We ran r2SCAN+U on cobalt aluminate spinel and found that its E_f is -2.83 eV per atom. Experiment gives it a formation enthalpy of -1948.9 kJ/mol, or -2.8856 eV/atom (298 K).